compound  case  method  remark  spacing of the (q/q−1) and (q+1/q) charge transition levels, U_eff = ε(q/q−1) − ε(q+1/q), at q = -2 [eV]  spacing of the (q/q−1) and (q+1/q) charge transition levels, U_eff = ε(q/q−1) − ε(q+1/q), at q = -3 [eV]
Si vacancy near the interface of SiO₂ on the (112̄0) face of 4H-SiC  4H-SiC side of interface 1, depth 3.8 Å, site with 4 C neighbors  DFT (r2SCAN)  one site in one model; the same calculation in HSE06 missed its lab check  0.50  0.51